Simulation summary

| crystal | system | method | remark | Ti 2p BE shift vs. the same atom without the defect [eV] | initial-state part of the defect-induced Ti 2p BE shift (same atom, with vs. without the defect) [eV] | contribution of final-state screening to the titanium 2p XPS shift compared with the same atom without the defect [eV] |
|---|---|---|---|---|---|---|
| TiN(001)/a-HfO2/TiN(001) stack | Ti atom (bonded to 1 O at 1.89 Å and 6 N at 2.07 to 2.33 Å; bonded to the added O; 2.1 Å into the electrode from the electrode's outer plane) at interstitial O (3.2 Å into the electrode from the electrode's outer plane) in a stack | PBEsol ΔSCF on r²SCAN geometries | atoms' shifts narrowly missed their lab check; one small model of the interface; the stack has a lower, rebuilt form | 0.27 | 0.22 | 0.05 |